Computed values

CsKS (space group Pnma)
functional: SCAN
remark: doubtful
hole mass (harmonic mean over directions): 1.883 m_e

Zr3S2Se4 (space group C2/m), sheet, 1 layer
functional: rVV10
hole mass (harmonic mean over directions): 0.192 m_e